Q: What does r2SCAN meta-GGA give for NaHf₃N₄ (201) (space group C2/m)?
A: The surface energy σ is 1.41 J m⁻².

Q: What does r2SCANh give for PbMg₈Cd₃S₁₂ (space group P1)?
A: The net magnetic moment μ is 0.00 Bohr magnetons per atom.

Task: estimate the r2SCAN meta-GGA result for an isolated Yb solute atom in HfTa₅C₅ (space group C2/m).
Answer: ytterbium heat of solution -0.13 eV, heat of solution of ytterbium at its solubility limit 0.14 eV and Yb solute misfit volume ΔV 2.3 Å³

Q: What does r2SCAN+U give for ScWO₄ (space group Cmmm)?
A: The enthalpy of formation is -2.92 eV atom⁻¹.